First-principles data

Q: What does DFT (PBEsol) give for orthorhombic ZrTaSi4 (F222, no. 22) (+3% uniaxial strain along [001])?
A: The mean density of states in a window of roughly ±0.2 eV centred on EF is 0.254 states/eV per atom, the E_strain is 14.89 meV/atom and the uniaxial stress (+ tensile, − compressive) is 10.27 GPa.